Computed values

| Formula | Symmetry | Functional | Result |
|---|---|---|---|
| YMg3Ag4 | P4/mmm | r2SCAN | shortest Mg–Ag distance 2.87 Å; shortest Y–Ag distance 3.03 Å |
| LiAlSnO4 | Imma | r2SCAN | shortest Al–O distance 1.94 Å; shortest Li–O distance 1.94 Å; shortest Sn–O distance 2.05 Å |